Simulation summary

Formula & Space group & Case & Theory & Remark & Result \\
\hline
Mg4P6N12Te & P6_3mc & - & r²SCAN & - & volume 14.2 Å3/atom \\
Y3C2 & R-3m & - & r²SCAN & - & highest Γ-point phonon frequency without LO–TO splitting 545 cm⁻¹ \\
MgAl4Ti5N10 & P3m1 & (0001) surface plane & r²SCAN & - & surface energy γ 2.15 J/m^2 \\
Hg3S2O7 & C2 & - & the Bethe-Salpeter equation (on r2SCAN's bands) & - & S_1 exciton binding energy (BSE) 0.663 eV; energy offset ΔE of the lowest optically bright exciton from the lowest singlet state 0.000 meV; splitting between the lowest singlet and the first non-dark singlet 0.000 meV; first bright exciton's total oscillator strength 7.06 per nm³; oscillator strength of the first bright exciton along its strongest polarization direction 21.2 per nm³; singlet–triplet energy gap ΔE_ST 729.0 meV \\
LiRh2As & Fm-3m & spin-orbit: if heavy & r²SCAN & - & ρ(300 K) for 8 nm × 8 nm wire (r2SCAN, SOC-corrected where applicable) 55.1 μΩ cm \\
PuV4O12 & Pbcn & - & HSE & - & theoretical E_g 3.32 eV \\
TlFeF4 & P2_1/m & - & r2SCAN+U & without LO-TO splitting & top zone-centre optical mode 555 cm⁻¹ \\
Ba4Sr4PbFe4Hf2O16Br6 & Pmna & - & r2SCAN+U & - & enthalpy of formation -2.66 eV/atom \\